DFT results

DFT (PBEsol) gives the (100) face of MgCdSSe (space group Pmn2_1) (t_film = 8.3 Å) a surface energy of 0.42 J/m2. PET-OMAD-S (machine-learned potential) predicts that neutral antisite Pt on the W sublattice (Pt_W) (next to 8 Pt and 4 W) in WPt (space group Amm2) (supercell size: 36 atoms, chemical potential limit: Pt-rich) has a formation energy of -0.21 eV. r2SCAN+rVV10 gives A15 Cr a density of states within about 0.4 eV of the Fermi level of 0.722 states/eV per atom. DFT (PBEsol) gives ScCo2Ga3 (space group Cmcm) an elastic Debye temperature of 380.7 K. DFT (PBEsol) predicts that a (100)-oriented slab of Ca2MgPt2 (thickness ≈ 9 Å, Ba substituted for the outermost Ca) (remark: doubtful) has a density of states within about 0.2 eV of the Fermi level of 0.474 states/eV per atom. HSE06+D3(BJ) gives In2Ga2TeSe2S (space group Pm) (remark: doubtful: it includes the strain energy of another functional's geometry) a formation energy of -0.56 eV/atom. OFR2 predicts that a neutral O interstitial (O_i) in SrMnAsO6 (space group P312) (27-atom cell, μi = μi(pure element)) (remark: doubtful: it includes the strain energy of another functional's geometry) has a formation energy of 1.29 eV. HSE06 hybrid DFT predicts that a neutral missing Zn atom (v_Zn) (site 1 of 4) in CdZnSeTe (space group P1) (32-atom cell, μi = μi(pure element)) (remark: doubtful: it includes the strain energy of another functional's geometry) has a formation energy of 3.23 eV. DFT (PBEsol) gives the (11-20) face of CsICl6 (space group R-3m) (t_film = 20.0 Å) an ionization energy of 7.22 eV. r2SCAN meta-GGA predicts that the (100) face of BaSrCa2Sb2O (space group I4mm) (t_film = 4.8 Å) has an ionization energy of 2.43 eV. r2SCAN-L gives an Al-on-Si substitution (Al_Si) in β-ZrSi (1-in-12 replacement) a density of states within about 0.4 eV of the Fermi level of 0.331 states/eV per atom. HSE06 hybrid DFT gives BaSr2O3 (space group Immm) a volume of 18.5 Å³/atom.